Calculated properties

Compound & Space group & Method & Formation energy [eV atom⁻¹] \\
\hline
AsCuSSi & R3m & r²SCAN & -0.36 \\
BSe₃Tl & Cc & r²SCAN & -0.30 \\
Bi₄GdO₈ & Cm & r²SCAN & -1.62 \\
Mg₃NP & P4/mbm & r²SCAN & -0.89 \\
SbSeU & P4/nmm & r2SCAN+rVV10 & -1.19 \\
Ba3VO5 & P4/ncc & r2SCAN+U & -2.94 \\
LaAgOTe & P4/nmm & r²SCAN & -2.11 \\
Cd₃SeTe₂ & Cc & r2SCAN+rVV10 & -0.58 \\